DFT results

| Compound | Symmetry | System | Functional | Remark | Substitution energy [eV] |
|---|---|---|---|---|---|
| Cu2Sb-type MnAlGe | P4/nmm | Fe substituting for Al, 1 in 8 | MACE-MPA-0 (machine-learned potential) | - | 0.95 |
| orthorhombic InS | - | Be replacing S (Be_S), sublattice concentration 1/16 | HSE06 | doubtful: it includes the strain energy of another functional's geometry | 3.19 |
| SnZnMgO4 | Cm, monoclinic | S replacing O (S_O) (site 5 of 6), sublattice concentration 1/16 | LDA | doubtful: it includes the strain energy of another functional's geometry | 3.43 |
| CsKPb2Bi2 | Cm | Sn substituting for Bi, 1 in 12 | HSE06 | - | 0.59 |
| Mo8Ta3 | C2/m, monoclinic | Hf replacing Ta (Hf_Ta) (site 2 of 2), sublattice concentration 1/9 | PET-OMAD-S (machine-learned potential) | - | 0.16 |
| 4H-NbSe2 | P-6m2 | Sb substituting for Se (site 4 of 4), 1 in 24 | rev-vdW-DF2 | - | 1.82 |
| Pt2ScY | Fm-3m, cubic | Nb replacing Sc (Nb_Sc), sublattice concentration 1/8 | r²SCAN | - | 2.34 |
| antiperovskite Sr3SnO | Pm-3m | Te substituting for Sn, 1 in 8 | r²SCAN | doubtful | -0.36 |
| GaLa5Te8 | I-4, tetragonal | Ca replacing La (Ca_La) (site 2 of 2), sublattice concentration 1/10 | PBEsol | - | 1.21 |
| NiSi | Pmmn, orthorhombic | Al replacing Ni (Al_Ni), sublattice concentration 1/16 | PET-OMat-S (machine-learned potential) | - | 1.93 |
| AlFe | Pm-3m, cubic | Au replacing Fe (Au_Fe), sublattice concentration 1/16 | r²SCAN | doubtful: the cells may be in different spin or electronic states, so their differences needn't come from the stated change | -1.48 |
| chalcopyrite MgSiAs2 | - | Pt replacing Si (Pt_Si), sublattice concentration 1/16 | vdW-DF2 | - | 1.11 |
| Cr3Ta4 | Cmmm, orthorhombic | Nb replacing Ta (Nb_Ta) (15-fold site), sublattice concentration 1/16 | r²SCAN | - | 0.15 |
| HfTa3C4 | I4/mmm | Nb substituting for Ta (site 1 of 2), 1 in 12 | r2SCAN+SOC | doubtful: it includes the strain energy of another functional's geometry | 0.06 |
| CuRhSiS4 | Imma | Pt substituting for Rh, 1 in 4 | r²SCAN | - | 1.43 |
| RuZr4N2 | Cmcm, orthorhombic | Ti replacing Zr (Ti_Zr) (next to 2 N and 2 Ru), sublattice concentration 1/16 | HSE06 | - | 0.30 |
| TaPd3 | P21/m | Ni substituting for Pd (site 4 of 4), 1 in 24 | rMS-RPBEl | doubtful: it includes the strain energy of another functional's geometry | 0.43 |
| stannite SnZnCu2S4 | - | W replacing Sn (W_Sn), sublattice concentration 1/5 | LDA | doubtful: it includes the strain energy of another functional's geometry | 1.44 |
| fluorite-type Sn2Pt | - | vanadium replacing Sn, sublattice concentration 1/16 | MACE-MPA-0 (machine-learned potential) | - | 0.74 |
| SnPd5Ge | P4/mmm, tetragonal | Mg replacing Sn (Mg_Sn), sublattice concentration 1/4 | r2SCAN+SOC | doubtful: it includes the strain energy of another functional's geometry | -0.18 |
| SnGe2 | Cm, monoclinic | As replacing Ge (As_Ge) (site 6 of 8), sublattice concentration 1/24 | r²SCAN | - | 0.44 |
| Al2Ta3C | P4132, cubic | Ti replacing Ta (Ti_Ta), sublattice concentration 1/12 | r²SCAN | - | -0.42 |
| TaTe2H | R3m | Bi substituting for Te (site 2 of 2), 1 in 32 | PET-OMat-S+D3(BJ) (machine-learned potential) | - | 1.25 |
| FeYC | P42/mmc, tetragonal | La replacing Y (La_Y), sublattice concentration 1/8 | HSE06 | doubtful | 0.65 |
| t-NbLaO4 | - | Ge replacing Nb (Ge_Nb), sublattice concentration 1/8 | PET-OMat-S (machine-learned potential) | - | 4.46 |
| Mn5Si3-type Zr5Si3 | P63/mcm, hexagonal | Cu replacing Si (Cu_Si), sublattice concentration 1/12 | HSE06 | doubtful | 2.54 |
| HfTiS2Se2 | P2/m | Al substituting for Ti, 1 in 4 | r2SCAN+D3(BJ) | - | 2.11 |
| GaCo2Cr | Fm-3m, cubic | Zn replacing Ga (Zn_Ga), sublattice concentration 1/8 | MACE-MPA-0 (machine-learned potential) | - | 0.65 |
| SnIn3Zn4Ba2 | C222, orthorhombic | Ga replacing Zn (Ga_Zn) (site 2 of 3), sublattice concentration 1/12 | PBEsol | - | -0.34 |
| Sn3In7 | P63mc, hexagonal | Mg replacing In (Mg_In) (6-fold site), sublattice concentration 1/28 | MACE-MPA-0 (machine-learned potential) | - | -0.14 |
| CuSc6Te2 | P-62m, hexagonal | I replacing Te (I_Te), sublattice concentration 1/6 | PET-OMat-S (machine-learned potential) | - | 1.32 |
| NiSi2 | Fm-3m | Sc substituting for Ni, 1 in 8 | HSE06 | - | 2.61 |